Calculated properties

Q: What does HSE06 hybrid DFT give for InAl₂As₃ (space group Cmc2₁, No. 36) (carriers: holes)?
A: The non-SOC HSE06 hole mass mh along the lowest-mass direction is 0.60 m₀, the hole mass mh (max. over directions, HSE06 w/o SOC) is 1.04 m₀, the assured valence-band density of states effective mass at the HSE06 level without spin–orbit interaction is 1.09 m₀, the hole Fermi surface complexity factor (HSE06, no SOC) is 1.9, the assured p-type complexity factor (non-SOC HSE06) is 1.9 and the non-SOC HSE06 minimum direct energy separation between VB and VB−1 near the valence band top is 0.00 eV.